DFT results

La₂PdCu₃As₄ (P-4m2) by r²SCAN => Fermi-level DOS projected onto La 5d orbitals (per eV per La atom) 0.21, Fermi-level DOS projected onto La 4f orbitals (per eV per La atom) 0.094, Fermi-level DOS projected onto Pd 4d orbitals (per eV per Pd atom) 0.25, Fermi-level DOS projected onto Cu 3d orbitals (per eV per Cu atom) 0.12, Fermi-level DOS projected onto As 4s orbitals (per eV per As atom) 0.024, Fermi-level DOS projected onto As 4p orbitals (per eV per As atom) 0.34
Zn₂InGa₃ (C2/m) by r²SCAN => Fermi-level DOS projected onto Zn 3d orbitals (per eV per Zn atom) 0.011, Fermi-level DOS projected onto In 5s orbitals (per eV per In atom) 0.095, Fermi-level DOS projected onto In 5p orbitals (per eV per In atom) 0.29, Fermi-level DOS projected onto Ga 4s orbitals (per eV per Ga atom) 0.086, Fermi-level DOS projected onto Ga 4p orbitals (per eV per Ga atom) 0.29
BaPt2SnBi (P21/m) by r2SCAN+rVV10 => Fermi-level DOS projected onto Ba 5d orbitals (per eV per Ba atom) 0.46, Fermi-level DOS projected onto Pt 5d orbitals (per eV per Pt atom) 0.29, Fermi-level DOS projected onto Sn 5s orbitals (per eV per Sn atom) 0.036, Fermi-level DOS projected onto Sn 5p orbitals (per eV per Sn atom) 0.38, Fermi-level DOS projected onto Bi 6s orbitals (per eV per Bi atom) 0.032, Fermi-level DOS projected onto Bi 6p orbitals (per eV per Bi atom) 0.53
Y₂Ag₄Zn₃ (Fmmm) by r²SCAN => Fermi-level DOS projected onto Y 4d orbitals (per eV per Y atom) 1.09, Fermi-level DOS projected onto Ag 4d orbitals (per eV per Ag atom) 0.041, Fermi-level DOS projected onto Zn 3d orbitals (per eV per Zn atom) 0.010
LaMg₆Zn₄ (P-6m2) by r²SCAN => Fermi-level DOS projected onto La 5d orbitals (per eV per La atom) 0.79, Fermi-level DOS projected onto La 4f orbitals (per eV per La atom) 0.090, Fermi-level DOS projected onto Zn 3d orbitals (per eV per Zn atom) 0.003
Eu₂NiPdGa₄ (Amm2) by r²SCAN => Fermi-level DOS projected onto Eu 5d orbitals (per eV per Eu atom) 0.50, Fermi-level DOS projected onto Eu 4f orbitals (per eV per Eu atom) 0.89, Fermi-level DOS projected onto Ni 3d orbitals (per eV per Ni atom) 0.43, Fermi-level DOS projected onto Pd 4d orbitals (per eV per Pd atom) 0.17, Fermi-level DOS projected onto Ga 4s orbitals (per eV per Ga atom) 0.044, Fermi-level DOS projected onto Ga 4p orbitals (per eV per Ga atom) 0.41
Rh3As2 (P-4m2) by r²SCAN => Fermi-level DOS projected onto Rh 4d orbitals (per eV per Rh atom) 0.54, Fermi-level DOS projected onto As 4s orbitals (per eV per As atom) 0.054, Fermi-level DOS projected onto As 4p orbitals (per eV per As atom) 0.24
CrPd₅Au₆ (Immm) by r²SCAN => Fermi-level DOS projected onto Cr 3d orbitals (per eV per Cr atom) 1.08, Fermi-level DOS projected onto Pd 4d orbitals (per eV per Pd atom) 0.44, Fermi-level DOS projected onto Au 5d orbitals (per eV per Au atom) 0.13
GdYW₂Si₂C (Cm) by r²SCAN => Fermi-level DOS projected onto Gd 5d orbitals (per eV per Gd atom) 0.26, Fermi-level DOS projected onto Gd 4f orbitals (per eV per Gd atom) 0.025, Fermi-level DOS projected onto Y 4d orbitals (per eV per Y atom) 0.26, Fermi-level DOS projected onto W 5d orbitals (per eV per W atom) 0.46, Fermi-level DOS projected onto Si 3p orbitals (per eV per Si atom) 0.068, Fermi-level DOS projected onto C 2p orbitals (per eV per C atom) 0.047
Cu₅O(PO₄)₃ (P2₁/m) by r²SCAN => Fermi-level DOS projected onto Cu 3d orbitals (per eV per Cu atom) 0.24, Fermi-level DOS projected onto P 3p orbitals (per eV per P atom) 0.004, Fermi-level DOS projected onto O 2p orbitals (per eV per O atom) 0.13
Ti4CoSb2 (I4/mcm) by r²SCAN => Fermi-level DOS projected onto Ti 3d orbitals (per eV per Ti atom) 0.61, Fermi-level DOS projected onto Co 3d orbitals (per eV per Co atom) 0.43, Fermi-level DOS projected onto Sb 5s orbitals (per eV per Sb atom) 0.004, Fermi-level DOS projected onto Sb 5p orbitals (per eV per Sb atom) 0.066
AgGa₂Se₄ (I-4) by r2SCAN+rVV10 => Fermi-level DOS projected onto Ag 4d orbitals (per eV per Ag atom) 0.65, Fermi-level DOS projected onto Ga 4s orbitals (per eV per Ga atom) 0.009, Fermi-level DOS projected onto Ga 4p orbitals (per eV per Ga atom) 0.053, Fermi-level DOS projected onto Se 4p orbitals (per eV per Se atom) 1.08
Rh₄Zn₃Al (P4/mmm) by r²SCAN => Fermi-level DOS projected onto Rh 4d orbitals (per eV per Rh atom) 0.53, Fermi-level DOS projected onto Zn 3d orbitals (per eV per Zn atom) 0.020, Fermi-level DOS projected onto Al 3p orbitals (per eV per Al atom) 0.15
La₅Ga₂Bi₂ (Cmce) by r2SCAN+rVV10 => Fermi-level DOS projected onto La 5d orbitals (per eV per La atom) 0.75, Fermi-level DOS projected onto La 4f orbitals (per eV per La atom) 0.050, Fermi-level DOS projected onto Ga 4s orbitals (per eV per Ga atom) 0.008, Fermi-level DOS projected onto Ga 4p orbitals (per eV per Ga atom) 0.26, Fermi-level DOS projected onto Bi 6s orbitals (per eV per Bi atom) 0.007, Fermi-level DOS projected onto Bi 6p orbitals (per eV per Bi atom) 0.051
Sc₄NiRu₂In (R-3m) by r²SCAN => Fermi-level DOS projected onto Sc 3d orbitals (per eV per Sc atom) 0.31, Fermi-level DOS projected onto Ni 3d orbitals (per eV per Ni atom) 0.38, Fermi-level DOS projected onto Ru 4d orbitals (per eV per Ru atom) 0.27, Fermi-level DOS projected onto In 5s orbitals (per eV per In atom) 0.036, Fermi-level DOS projected onto In 5p orbitals (per eV per In atom) 0.37
Mn₂Ni₅Sn (Pbam) by r²SCAN => Fermi-level DOS projected onto Mn 3d orbitals (per eV per Mn atom) 0.14, Fermi-level DOS projected onto Ni 3d orbitals (per eV per Ni atom) 0.38, Fermi-level DOS projected onto Sn 5s orbitals (per eV per Sn atom) 0.057, Fermi-level DOS projected onto Sn 5p orbitals (per eV per Sn atom) 0.25
Yb₂ScSbO₆ (P2₁/c) by r²SCAN => Fermi-level DOS projected onto Yb 5d orbitals (per eV per Yb atom) 0.006, Fermi-level DOS projected onto Yb 4f orbitals (per eV per Yb atom) 2.11, Fermi-level DOS projected onto Sc 3d orbitals (per eV per Sc atom) 0.033, Fermi-level DOS projected onto Sb 5s orbitals (per eV per Sb atom) 0.028, Fermi-level DOS projected onto Sb 5p orbitals (per eV per Sb atom) 0.002, Fermi-level DOS projected onto O 2p orbitals (per eV per O atom) 0.010
Sc2NiAs2 (P63mc) by r²SCAN => Fermi-level DOS projected onto Sc 3d orbitals (per eV per Sc atom) 0.16, Fermi-level DOS projected onto Ni 3d orbitals (per eV per Ni atom) 0.13, Fermi-level DOS projected onto As 4s orbitals (per eV per As atom) 0.001, Fermi-level DOS projected onto As 4p orbitals (per eV per As atom) 0.032
Cu₃AgZn₂ (C2/m) by r²SCAN => Fermi-level DOS projected onto Cu 3d orbitals (per eV per Cu atom) 0.076, Fermi-level DOS projected onto Ag 4d orbitals (per eV per Ag atom) 0.036, Fermi-level DOS projected onto Zn 3d orbitals (per eV per Zn atom) 0.006
Zr4PN2S (P-6m2) by r²SCAN => Fermi-level DOS projected onto Zr 4d orbitals (per eV per Zr atom) 0.68, Fermi-level DOS projected onto P 3p orbitals (per eV per P atom) 0.093, Fermi-level DOS projected onto N 2p orbitals (per eV per N atom) 0.069, Fermi-level DOS projected onto S 3p orbitals (per eV per S atom) 0.081
Sr₃ZnIn₃ (C2/m) by r²SCAN => Fermi-level DOS projected onto Sr 4d orbitals (per eV per Sr atom) 0.61, Fermi-level DOS projected onto Zn 3d orbitals (per eV per Zn atom) 0.010, Fermi-level DOS projected onto In 5s orbitals (per eV per In atom) 0.030, Fermi-level DOS projected onto In 5p orbitals (per eV per In atom) 0.95
Y₂Ru₅B₄ (Fmmm) by r²SCAN => Fermi-level DOS projected onto Y 4d orbitals (per eV per Y atom) 0.36, Fermi-level DOS projected onto Ru 4d orbitals (per eV per Ru atom) 0.93, Fermi-level DOS projected onto B 2p orbitals (per eV per B atom) 0.23
BaSr₂In₂ (P4/mbm) by r²SCAN => Fermi-level DOS projected onto Ba 5d orbitals (per eV per Ba atom) 0.70, Fermi-level DOS projected onto Sr 4d orbitals (per eV per Sr atom) 0.47, Fermi-level DOS projected onto In 5s orbitals (per eV per In atom) 0.020, Fermi-level DOS projected onto In 5p orbitals (per eV per In atom) 0.84
Sc₆CP₂ (P2₁/c) by r²SCAN => Fermi-level DOS projected onto Sc 3d orbitals (per eV per Sc atom) 0.67, Fermi-level DOS projected onto C 2p orbitals (per eV per C atom) 0.076, Fermi-level DOS projected onto P 3p orbitals (per eV per P atom) 0.047
DyNi₄B (P6/mmm) by r²SCAN => Fermi-level DOS projected onto Dy 5d orbitals (per eV per Dy atom) 0.28, Fermi-level DOS projected onto Ni 3d orbitals (per eV per Ni atom) 0.34, Fermi-level DOS projected onto B 2p orbitals (per eV per B atom) 0.22
Bi₃Se₄ (R-3m) by r2SCAN+rVV10 => Fermi-level DOS projected onto Bi 6s orbitals (per eV per Bi atom) 0.011, Fermi-level DOS projected onto Bi 6p orbitals (per eV per Bi atom) 0.57, Fermi-level DOS projected onto Se 4p orbitals (per eV per Se atom) 0.15
MnPt₅ (P4/mmm) by r²SCAN => Fermi-level DOS projected onto Mn 3d orbitals (per eV per Mn atom) 0.24, Fermi-level DOS projected onto Pt 5d orbitals (per eV per Pt atom) 1.23
CsCmO₃ (Pm-3m) by r²SCAN => Fermi-level density of states projected onto Cm 6d orbitals (eV⁻¹ per Cm atom) 0.025, Fermi-level density of states projected onto Cm 5f orbitals (eV⁻¹ per Cm atom) 1.08, Fermi-level DOS projected onto O 2p orbitals (per eV per O atom) 0.84
Pd4PtAu7 (P-3m1) by r²SCAN => Fermi-level DOS projected onto Pd 4d orbitals (per eV per Pd atom) 0.80, Fermi-level DOS projected onto Pt 5d orbitals (per eV per Pt atom) 0.77, Fermi-level DOS projected onto Au 5d orbitals (per eV per Au atom) 0.090
La₃Co₂ (R-3c) by r²SCAN => Fermi-level DOS projected onto La 5d orbitals (per eV per La atom) 0.51, Fermi-level DOS projected onto La 4f orbitals (per eV per La atom) 0.057, Fermi-level DOS projected onto Co 3d orbitals (per eV per Co atom) 0.34
Pt₂In₃ (P-3m1) by r²SCAN => Fermi-level DOS projected onto Pt 5d orbitals (per eV per Pt atom) 0.14, Fermi-level DOS projected onto In 5s orbitals (per eV per In atom) 0.045, Fermi-level DOS projected onto In 5p orbitals (per eV per In atom) 0.17
Au₆In₃Al (P2₁/m) by r²SCAN => Fermi-level DOS projected onto Au 5d orbitals (per eV per Au atom) 0.084, Fermi-level DOS projected onto In 5s orbitals (per eV per In atom) 0.13, Fermi-level DOS projected onto In 5p orbitals (per eV per In atom) 0.36, Fermi-level DOS projected onto Al 3p orbitals (per eV per Al atom) 0.37